Simulation summary

compound  space group  case  theory  remark  surface energy [J/m2]
PtAg6  R-3m  (11-23) surface  r2SCAN meta-GGA  perhaps lowered by a distortion  1.1